First-principles data

At the vdW-DF2 level, NbSiTa (Fmmm) (remark: doubtful: it includes the strain energy of another functional's geometry) shows an enthalpy of formation of -0.30 eV atom⁻¹.

At the AM05 level, GeIn2La3 (10-10) (P-3m1) (9.3 Å slab) shows a work function φ of 2.58 eV.

At the SevenNet-0 (machine-learned potential) level, the point defect Pb_As (site 2 of 5) in As2Be (C2/c) (substituted fraction x = 1/16) shows a ΔE_sub of 0.91 eV.

At the vdW-DF level, K2Mo2O8Pb (R-3m) (remark: doubtful: it includes the strain energy of another functional's geometry) shows an enthalpy of formation of -2.24 eV atom⁻¹.

At the rigid-ion Morse (force field) level, the (100) surface of Li2BaGeO4 (I-42m) (13.4 Å film) shows a surface energy γ of 0.88 J/m^2.

According to r2SCAN+D3(BJ), the (10-10) surface of Hf3IrAl3Si2 (P-62m) (11.3 Å film) has a work function φ of 3.63 eV.

According to DFT (PBEsol), Ge substituting for Ga in Sr2GaAl7 (P-4m2) (1 in 4) has a DOS near EF (about ±0.4 eV) of 0.282 states/eV per atom.

According to r2SCAN meta-GGA, a (110) film of Mg3PdZn (~9 Å thick, indexed on the ordered crystal's axes, outermost Mg replaced by Cd) has a DOS near EF (about ±0.2 eV) of 0.419 states/eV per atom.

At the r2SCAN meta-GGA level, BaIrO6Sb (P312) shows a cell parameter a of 5.304 Å and a unit-cell parameter c of 5.762 Å.

According to HSE06 hybrid DFT, the point defect Br_S in B3 beryllium sulfide (Br doping level: 6.25%) has a calculated largest gap near EF of 3.436 eV and a calculated energy of the lowest unoccupied state relative to the highest occupied state of 0.000 eV. Measurements on undoped BeS (F-43m) find a band gap of 5.5 eV.

At the r2SCAN meta-GGA level, the point defect Ga_P^0 (next to 1 B) in Al2BGaP4 (P3m1) (calculated in a cell of 32 atoms) (remark: doubtful: the moment doesn't fit the electron count, so bands are partly filled on this k-mesh) shows a total spin moment per cell of 0.629 μ_B and a maximum local spin moment of 0.112 μ_B.

According to DFT (PBEsol), zirconium germanate (ZrGeO4) (I41/amd) has a calculated smallest valence-to-conduction band gap at the same k-point of 4.276 eV.